First-principles data

At the r2SCAN+rVV10 level, AgAuS2 (C2/m, No. 12) shows a nearest neighbours (Au–S) of 2.38 Å and a nearest neighbours (Ag–S) of 2.45 Å.

According to r2SCAN+rVV10, Cd5Te4S (R3m) has a nearest neighbours (Cd–S) of 2.53 Å and a nearest neighbours (Cd–Te) of 2.80 Å.